{"compound": "AlIn3Ca6", "space_group": "P21/m", "method": "r²SCAN", "plasma frequency [eV]": 1.31, "root-mean-square Fermi velocity [×10⁵ m/s]": 2.39, "interconnect figure of merit ρλ [×10⁻¹⁶ Ω m²]": 75.2, "minimum plasma frequency [eV]": 1.19, "maximum plasma frequency [eV]": 1.38, "figure of merit ρλ along the optimal transport axis [×10⁻¹⁶ Ω m²]": 65.9}
{"compound": "BiZnCa", "space_group": "C2/m", "method": "r2SCAN+rVV10", "⟨q_Bader⟩(Ca) [e]": 1.38, "⟨q_Bader⟩(Zn) [e]": -0.15, "⟨q_Bader⟩(Bi) [e]": -1.23}
{"compound": "OsY2Li", "space_group": "Fm-3m", "method": "r²SCAN", "DOS at the Fermi level (SOC included) [per eV per atom]": 0.68, "cohesive energy including spin-orbit coupling [eV atom⁻¹]": 4.57}
{"compound": "CaCuZn", "space_group": "Pmma", "method": "r²SCAN", "cell volume per atom [A^3/atom]": 21}